DFT results

Q: What does r2SCAN give for B-site Fe at the (111) ISF in BN (boron nitride) [F-43m, no. 216] (net charge 0 e) (remark: not checked against measurements; the reference site may not be converged; the guest's magnetic state differs between sites)?
A: The segregation energy (on the site nearest the fault plane, negative if bound) is -0.125 eV, the segregation energy (on the lowest site near the fault, negative if bound) is -0.188 eV and the change in the fault energy per 1% of sites (estimated for a dilute random solution) is 1.8 mJ/m².